Calculated properties

BaSrZn6In (P3m1, trigonal) | HSE06 hybrid DFT | theoretical VBM–CBM gap 0.00 eV
CaInSn4 (Immm) | r2SCAN+SOC (remark: doubtful: it includes the strain energy of another functional's geometry) | formation energy -0.21 eV per atom
ordered TiS1.25Te0.75 (Pm, monoclinic) | rev-vdW-DF2 | density of states within about 0.4 eV of the Fermi energy 0.464 states/eV per atom
Ga2ScAlO6 (C2/m) | DFT (PBEsol) | lowest q = 0 optical phonon frequency ν_opt (minus sign if imaginary) -95.20 cm⁻¹ | mean high-frequency relative permittivity 4.465 | n_∞ (orientational average) 2.113
B3Al5As3P5 (R3m, rhombohedral) | PET-MAD-S 1.6 (machine-learned potential) | V/N 18.0 A^3/atom
BaAu2SiS3Se (C2), C2 order with 40% unlike pairs | DFT (PBEsol) | relative energy vs. the P1 ordering with 50% heteroatomic pairs -1.317 meV atom⁻¹
NaCa3Ta4N8 (R-3m, rhombohedral), -0.75% uniaxial strain along [11-20] | PET-OMat-S (machine-learned potential) | V/N 12.1 A^3/atom
La4PtSe3 (Cmmm, orthorhombic), +0.5% uniaxial strain along [010] | DFT (PBEsol) | density of states within about 0.2 eV of the Fermi energy 0.648 states/eV per atom | total energy per atom referenced to zero strain 0.220 meV atom⁻¹ | applied uniaxial stress (σ > 0 for tension) 0.588 GPa